DFT results

According to PBE, the Pb-Sn-Bi compound PbSnBi2 [P3m1] (-0.75% biaxial strain in the (0001) plane) (remark: doubtful) has a mean Fermi velocity ⟨vF⟩ of 5.857 10⁵ m/s. At the optB88-vdW level, MnFeSe2 [P-3m1] (-2.4% uniaxial strain along [0001], other dimensions held) shows a mean Fermi velocity ⟨vF⟩ of 2.914 10⁵ m/s and a largest on-site spin moment of 3.697 μB. According to PBEsol, the Mn-Rh-Co-Sn compound MnRhCoSn [F-43m] (at 15 GPa) has a mean Fermi velocity ⟨vF⟩ of 6.110 10⁵ m/s and a largest on-site spin moment of 3.368 μB. At the WC level, indium bismuthide [Pmmn] (remark: doubtful) shows a mean Fermi velocity ⟨vF⟩ of 9.915 10⁵ m/s. At the PBEsol level, rock salt silver fluoride shows a mean Fermi velocity ⟨vF⟩ of 2.139 10⁵ m/s. At the PW91 level, Ti3Zn [Pm-3m] (remark: doubtful) shows a mean Fermi velocity ⟨vF⟩ of 1.826 10⁵ m/s. At the PBEsol level, TiN [P63/mmc] (remark: doubtful) shows a mean Fermi velocity ⟨vF⟩ of 3.725 10⁵ m/s. At the r2SCAN level, δ-TaN [Fm-3m] shows a mean Fermi velocity ⟨vF⟩ of 10.49 10⁵ m/s. According to PBE, L10 NiCu [P4/mmm] has a mean Fermi velocity ⟨vF⟩ of 2.971 10⁵ m/s. At the PBE level, hafnium nitride [P63/mmc] (-3% biaxial strain in the (0001) plane) (remark: doubtful) shows a mean Fermi velocity ⟨vF⟩ of 5.240 10⁵ m/s. According to PBE, GaAl [C2/m] has a mean Fermi velocity ⟨vF⟩ of 12.87 10⁵ m/s. At the PBE level, Mn2SSe [P-6m2] (-1% uniaxial strain along [1-100]) shows a mean Fermi velocity ⟨vF⟩ of 2.938 10⁵ m/s and a largest on-site spin moment of 3.516 μB. At the WC level, CsCl-type LiAu [Pm-3m] (remark: doubtful) shows a mean Fermi velocity ⟨vF⟩ of 9.082 10⁵ m/s. According to PBEsol, L12 Ni3Fe [Pm-3m] (+3% biaxial strain in the (001) plane, other dimensions held) (remark: doubtful) has a mean Fermi velocity ⟨vF⟩ of 2.827 10⁵ m/s. At the PBE level, silicon [P63/mmc] (remark: doubtful) shows a mean Fermi velocity ⟨vF⟩ of 14.41 10⁵ m/s. At the PBE level, Ru2GeSi [P4/mmm] (+1% biaxial strain in the (110) plane) (remark: doubtful) shows a mean Fermi velocity ⟨vF⟩ of 7.608 10⁵ m/s. At the LDA level, platinum ditelluride [P-3m1] (remark: doubtful) shows a mean Fermi velocity ⟨vF⟩ of 5.378 10⁵ m/s. At the PBEsol level, the Au-Sn compound AuSn3 [Pm-3m] shows a mean Fermi velocity ⟨vF⟩ of 9.290 10⁵ m/s. At the PBE level, NbTaN2 (niobium tantalum nitride) [P-3m1] (on the lattice of HfTaN2) shows a mean Fermi velocity ⟨vF⟩ of 3.745 10⁵ m/s. At the LDA level, CaTe3 [P4/mmm] shows a mean Fermi velocity ⟨vF⟩ of 15.28 10⁵ m/s. According to PBE, the Nb-Ta-Co compound NbTaCo2 [P4/mmm] has a mean Fermi velocity ⟨vF⟩ of 3.144 10⁵ m/s, a largest on-site spin moment of 1.429 μB, a directionally averaged bare plasma frequency of 4.426 eV, a free-carrier plasma energy in the ab plane of 4.474 eV, a ħω_p,c of 4.328 eV and a directionally averaged resistivity–mean free path product of 12.35 10⁻¹⁶ Ω m². At the PBE level, the Au-Ag compound AuAg3 [Cmmm] (-1.5% uniaxial strain along [001]) (remark: doubtful) shows a mean Fermi velocity ⟨vF⟩ of 11.81 10⁵ m/s. At the PBEsol level, the Fe-Pt-Ni compound FePt2Ni [P4/mmm] (+2% uniaxial strain along [001]) shows a mean Fermi velocity ⟨vF⟩ of 3.430 10⁵ m/s, a spin polarization ratio near the Fermi energy of -54.15 %, a largest on-site spin moment of 3.114 μB, a strain-induced change in total energy of 3.017 meV atom⁻¹ and a tension-positive uniaxial stress of 3.893 GPa. According to PBE, LiErSe2 (lithium erbium selenide) [R-3m] has a mean Fermi velocity ⟨vF⟩ of 0.901 10⁵ m/s and a largest on-site spin moment of 2.716 μB. At the RPBE level, the Ag-In-Sn compound AgInSn [Cm] (+2% biaxial strain in the (010) plane, other dimensions held) (remark: doubtful) shows a mean Fermi velocity ⟨vF⟩ of 9.679 10⁵ m/s. At the PBEsol level, the Nb-W-Re compound NbW2Re [P4mm] (remark: doubtful) shows a mean Fermi velocity ⟨vF⟩ of 4.546 10⁵ m/s. At the r2SCAN level, the Cu-Al compound CuAl3 [R-3m] (remark: doubtful) shows a mean Fermi velocity ⟨vF⟩ of 10.48 10⁵ m/s. According to PBEsol, CdGeP2 [R3m] (+3% biaxial strain in the (0001) plane, other dimensions held) (remark: doubtful) has a mean Fermi velocity ⟨vF⟩ of 3.429 10⁵ m/s. According to WC, TiMoN2 [P-3m1] (remark: doubtful) has a mean Fermi velocity ⟨vF⟩ of 3.506 10⁵ m/s. At the vdW-DF-cx level, CsCl-type cobalt aluminide (remark: doubtful) shows a mean Fermi velocity ⟨vF⟩ of 3.161 10⁵ m/s. At the PBE level, CdHgTe2 (cadmium mercury telluride) [P-6m2] shows a mean Fermi velocity ⟨vF⟩ of 2.769 10⁵ m/s. At the r2SCAN level, the In-Ga compound In3Ga [Cmmm] (-1.5% biaxial strain in the (100) plane) (remark: doubtful) shows a mean Fermi velocity ⟨vF⟩ of 11.98 10⁵ m/s and a strain-induced change in total energy of 2.893 meV atom⁻¹.